Compound	Space group	System	Method	Remark	Result
Na4Cl3Br	No. 139	(100) in-plane biaxial strain of -0.75%	MACE-MPA-0+D3(BJ) (machine-learned potential)	-	energy relative to the unstrained cell 0.488 meV/atom; mean in-plane stress, positive in tension -0.471 GPa
SiGe	No. 156	(0001) in-plane biaxial strain of +3%	DFT-PBEsol	-	energy relative to the unstrained cell 22.13 meV/atom; mean in-plane stress, positive in tension 5.147 GPa
Sc4YN5	No. 166	-0.5% uniaxial strain parallel to [0001]	MACE-MPA-0+D3(BJ) (machine-learned potential)	-	energy relative to the unstrained cell 0.366 meV/atom; uniaxial stress, positive in tension -1.984 GPa
In9Co2K	No. 191	(10-10) in-plane biaxial strain of +1.5%	MACE-MPA-0 (machine-learned potential)	-	energy relative to the unstrained cell 2.056 meV/atom; mean in-plane stress, positive in tension 0.868 GPa
Sn2LaKO6	No. 123	(001) in-plane biaxial strain of +3%	DFT (r2SCAN)	doubtful	energy relative to the unstrained cell 22.45 meV/atom
TiSi7C8	No. 156	(0001) in-plane biaxial strain of -1.5%	GFN1-xTB (tight binding)	-	energy relative to the unstrained cell 7.529 meV/atom; mean in-plane stress, positive in tension -7.261 GPa
Hg7ZnSe3Te5	R3m	+0.75% biaxial strain in the (0001) plane	DFT-PBEsol	-	energy relative to the unstrained cell 0.843 meV/atom; mean in-plane stress, positive in tension 0.582 GPa
L12 Cu3Ag	Pm-3m	-2% biaxial strain in the (001) plane	PET-OMat-S (machine-learned potential)	-	energy relative to the unstrained cell 3.866 meV/atom; mean in-plane stress, positive in tension -2.511 GPa
3C-SiC	No. 216	(001) in-plane biaxial strain of -3%	non-SCC DFTB (tight binding)	-	energy relative to the unstrained cell 28.86 meV/atom; mean in-plane stress, positive in tension -15.47 GPa
ZrSSe	No. 12	+1.5% uniaxial strain parallel to [010]	PET-OMat-S+D3(BJ) (machine-learned potential)	-	energy relative to the unstrained cell 1.711 meV/atom; uniaxial stress, positive in tension 1.577 GPa
Mo3InTe3	P63/m	+2% uniaxial strain along [11-20]	DFT (LDA)	-	energy relative to the unstrained cell 1.209 meV/atom; uniaxial stress, positive in tension 0.792 GPa
Ga2TeSe	P-3m1	-0.75% uniaxial strain along [1-100]	PBE+D3(BJ)	-	energy relative to the unstrained cell 0.404 meV/atom; uniaxial stress, positive in tension -0.559 GPa